Simulation summary

InGaZnO₄ (amorphous), O atom (neighbours Ga at 1.89 Å (which has 5 O), Zn at 1.91 Å (4 O), In at 2.02 Å (5 O)), defect-free, quenched sample 7, 1 eV broadening, energy scale calibrated to ZnO's measured peak
functional: LAK with a full core hole on r2SCAN geometries
remark: not checked against measurements; a learned potential made the glass
cross section at the 1st of 3 maxima in the O K-edge NEXAFS spectrum: 0.76 Mb
absolute height of the 2nd of 3 peaks in the oxygen K-edge absorption spectrum: 0.91 Mb
O K-edge XANES peak cross-section (peak 3 of 3): 0.78 Mb